First-principles data

We ran r²SCAN+U on a disordered solid solution of Lu0.5Y0.5NiO3 in #14 and found that its average sphere-integrated spin moment magnitude per Ni atom is 1.07 μ_B.
We ran r²SCAN+rVV10 on a (100)-oriented ordered ZnTe0.75Se0.25 surface in #215 (terminated by a half layer of Zn, with 2 Te beneath, from the bulk band edges) and found that its ionization energy is 5.20 eV.
When a self-trapped hole (STH) in Al3Fe in #136 is calculated with DFT (r2SCAN) (remark: no self-trapped carrier was found), the trapping energy E_trap is 0.00 eV.
We ran r²SCAN+rVV10 on FeSrC in #129 and found that its strain ε of the layer when freed from the bulk is -1.3 %, its interlayer spacing in the crystal is 8.72 angstrom and its shortest distance between atoms in adjacent layers is 4.43 angstrom.